DFT results

At the mBJ level, orthorhombic HfZr2TiO8 (C222) (under biaxial strain of -2% in the (001) plane) (remark: doubtful) shows a hole mass (harmonic mean over directions) of 3.140 m_e.